Calculated properties

When ZrHf2S3Se3 (P3m1, No. 156) is calculated with HSE06+D3(BJ), the average volume per atom is 22.5 A^3/atom.